formula & symmetry & system & theory & remark & result \\
\hline
polar orthorhombic hafnia & Pca2$_{1}$ & complex formed by a Mg-on-Hf substitution and a Sc-on-Hf substitution, global-minimum configuration found for each charge state & HSE & the pair may not be bound; not checked against measurements & lowest eigenvalue of the elastic dipole tensor in charge state -3, with the Fermi level at the VBM (positive for lattice expansion) 0.3 eV; intermediate principal component of the defect elastic dipole in charge state -3, Fermi energy at the valence-band maximum, positive for a defect that expands the host 8.4 eV; largest principal elastic dipole component, q = -3, Fermi level referenced to and set at the VBM (positive sign for lattice dilation) 10.4 eV \\
monoclinic ZrO2 & P21/c & Ca on Zr's site next to Ti on Zr's site, in its lowest form at each charge & DD-r2SCAN & the pair may not be bound; the supercell may bias an open shell's anisotropy; not checked against measurements & lowest eigenvalue of the elastic dipole tensor in charge state -3, with the Fermi level at the VBM (positive for lattice expansion) 4.9 eV; intermediate principal component of the defect elastic dipole in charge state -3, Fermi energy at the valence-band maximum, positive for a defect that expands the host 5.3 eV; largest principal elastic dipole component, q = -3, Fermi level referenced to and set at the VBM (positive sign for lattice dilation) 20.3 eV \\
sapphire (aluminum oxide) & - & complex formed by a Hf-on-Al substitution and the O vacancy, global-minimum configuration found for each charge state & r²SCAN & the supercell may bias an open shell's anisotropy; not checked against measurements & lowest principal elastic dipole moment at charge 0 (positive sign: defect expands the lattice) 8.2 eV; intermediate eigenvalue of the elastic dipole tensor in charge state 0 (positive for lattice expansion) 11.5 eV; P$_{1}$ in the 0 charge state (elastic dipole principal values ordered P$_{1}$ ≥ P$_{2}$ ≥ P$_{3}$, positive for dilatation of the crystal) 16.1 eV \\
monoclinic gallium(III) oxide & - & complex formed by a Be-on-Ga substitution and a Si-on-Ga substitution, global-minimum configuration found for each charge state & DD-r2SCAN & not checked against measurements & lowest principal elastic dipole moment at charge 0 (positive sign: defect expands the lattice) -18.0 eV; intermediate eigenvalue of the elastic dipole tensor in charge state 0 (positive for lattice expansion) -16.3 eV; P$_{1}$ in the 0 charge state (elastic dipole principal values ordered P$_{1}$ ≥ P$_{2}$ ≥ P$_{3}$, positive for dilatation of the crystal) -11.8 eV \\
HfZrO4 & Pc & La on Hf's site next to Y on Zr's site, an ordered alloy, in its lowest form at each charge & DD-r2SCAN & the pair may not be bound; not checked against measurements & lowest eigenvalue of the elastic dipole tensor in charge state -2, with the Fermi level at the VBM (positive for lattice expansion) 24.0 eV; intermediate principal component of the defect elastic dipole in charge state -2, Fermi energy at the valence-band maximum, positive for a defect that expands the host 30.3 eV; largest principal elastic dipole component, q = -2, Fermi level referenced to and set at the VBM (positive sign for lattice dilation) 41.0 eV \\